As1 Cu1 Hf1 Si1 (space group P4/nmm, No. 129)
functional: r²SCAN
bulk modulus: 136 GPa

C1 N1 Ti2 (space group R-3m, No. 166)
functional: r²SCAN
bulk modulus: 281 GPa

Ge3 Sc5 (space group P63/mcm, No. 193)
functional: r²SCAN
bulk modulus: 91 GPa

Co1 Mo1 P2 (space group P63/mmc, No. 194)
functional: r²SCAN
bulk modulus: 220 GPa

Ge1 In2 N4 Zn1 (space group I-42m, No. 121)
functional: r²SCAN
bulk modulus: 158 GPa

L21 ScAu2In
functional: r²SCAN
bulk modulus: 117 GPa

Mn5Si3-type Zr5Si3 (space group P63/mcm, No. 193)
functional: r²SCAN
bulk modulus: 133 GPa

N1 Ta2 Zr1 (space group P4/nmm, No. 129)
functional: r²SCAN
bulk modulus: 216 GPa